adsorbate-free rutile-type SnO2(110), ligand transfer O* + Hacnac → O-H* + acnac* (acnac = 4-iminopent-2-en-2-olate), which hands acnac to a top Sn atom (originally bonded to 5 O), A = 1.29 nm² per surface cell by r2SCAN+rVV10 (remark: sensitive to the slab's thickness) => net Bader charge on the reacting Sn atom at the saddle point 2.54 e, net Bader charge on the reacting O atom at the saddle point -1.26 e, net Bader charge on the reacting H atom at the saddle point 0.56 e, net Bader charge on the reacting N atom at the saddle point -1.32 e